First-principles data

DFT-HSE06 predicts that the Si_{Al}-Hf_{Al} associate in theta-Al₂O₃ (charge -1, spin 1/2, on the Al site with 4 O at a mean 1.77 Å and the Al site with 6 O at a mean 1.93 Å, about Cs symmetry, nucleus: O with 2 Al at 1.76 to 1.78 Å and 1 Hf at 2.04 Å, 2.04 Å from the atom with the most spin, mean of 2 alike) has a net p spin on the atom (in its PAW sphere) of 0.029 electrons. DFT-HSE06 gives Ba on Zr's site in monoclinic ZrO2 (space group P21/c) (charge -1, spin 1/2, about C1 symmetry, nucleus: O with 1 O at 2.05 Å and 4 Zr at 2.14 to 2.74 Å, with the most spin) (remark: this charge is never the stable one) a net p spin on the atom (in its PAW sphere) of 0.447 electrons. DFT-HSE06 predicts that the Ti_{Hf}-N_{O} associate in monoclinic HfO₂ (space group No. 14) (charge 0, spin 1/2, on the O site with 3 Hf at a mean 2.08 Å, about C1 symmetry, nucleus: O with 1 Ti at 1.87 Å and 2 Hf at 2.12 to 2.19 Å, 2.65 Å from the atom with the most spin) (remark: this charge is never the stable one) has a net p spin on the atom (in its PAW sphere) of 0.049 electrons. DFT-HSE06 predicts that the Mg_{B}-Mg_{B} associate in h-BN (space group No. 194) (at the measured lattice, charge -1, spin 1/2, about C1 symmetry, nucleus: N with 2 B at 1.40 Å and 1 Mg at 1.94 Å, 2.73 Å from the atom with the most spin) (remark: this charge is never the stable one) has a net p spin on the atom (in its PAW sphere) of 0.038 electrons. DFT-HSE06 gives the Cd_{Ga}-Cd_{Ga} associate in wurtzite GaN (charge -1, spin 1/2, about Cs symmetry, nucleus: N with 2 Ga at 1.89 Å and 2 Cd at 2.19 Å, with the most spin) a net p spin on the atom (in its PAW sphere) of 0.409 electrons. DFT-HSE06 predicts that the Y_{Hf}-Ga_{Hf} associate in ZrHfO₄ (space group No. 7) (polar orthorhombic phase, Hf and Zr in alternate (001) planes, charge -1, spin 1/2, about C1 symmetry, nucleus: O with 1 Ga at 1.95 Å, 1 Zr at 2.27 Å and 1 Y at 2.52 Å, with the most spin) (remark: a lower, rearranged state exists) has a net p spin on the atom (in its PAW sphere) of 0.567 electrons. DFT-HSE06 gives C on O's site next to Ge on Ga's site in beta-Ga2O3 (space group C2/m) (charge 0, spin 1/2, on the Ga site with 4 O at a mean 1.84 Å and the O site with 3 Ga at a mean 1.87 Å, about C1 symmetry, nucleus: O with 3 Ga at 1.85 to 1.94 Å, 2.75 Å from the atom with the most spin) a net p spin on the atom (in its PAW sphere) of 0.035 electrons. DFT-HSE06 predicts that Al on Sn's site next to Zn on Sn's site in rutile SnO2 (space group P42/mnm) (charge -2, spin 1/2, about Cs symmetry, nucleus: O with 1 Al at 2.01 Å and 1 Sn at 2.15 Å, with the most spin) has a net p spin on the atom (in its PAW sphere) of 0.726 electrons. DFT-HSE06 gives Sb_{Hf} in hafnon (HfSiO₄) (charge -2, spin 1/2, about D2d symmetry, nucleus: O with 1 Si at 1.61 Å, 1 Hf at 2.13 Å and 1 Sb at 2.25 Å, 2.25 Å from the atom with the most spin, mean of 4 alike) (remark: this charge is never the stable one) a net p spin on the atom (in its PAW sphere) of 0.001 electrons. DFT-HSE06 predicts that Zn on Al's site next to a vacancy of Al in wurtzite AlN (space group P63mc) (charge 0, spin 1, about Cs symmetry, nucleus: N with 2 Al at 1.85 Å and 1 Zn at 1.98 Å, 3.51 Å from the atom with the most spin) (remark: the ground state is unsure; may be spin-contaminated) has a net p spin on the atom (in its PAW sphere) of -0.485 electrons. DFT-HSE06 predicts that the F_{O}-Al_{Si} associate in sinoite (Si₂N₂O) (charge -1, spin 1/2, about C1 symmetry, nucleus: O with 2 Si at 1.62 to 1.63 Å, 3.9 Å from the atom with the most spin) (remark: this charge is never the stable one) has a net p spin on the atom (in its PAW sphere) of 0.002 electrons. DFT-HSE06 predicts that Y on Ge's site in alpha-quartz GeO2 (space group P3121) (charge 0, spin 1/2, about C1 symmetry, nucleus: O with 1 Ge at 1.70 Å and 1 Y at 2.08 Å, 2.87 Å from the atom with the most spin) (remark: a lower, rearranged state exists) has a net p spin on the atom (in its PAW sphere) of 0.042 electrons.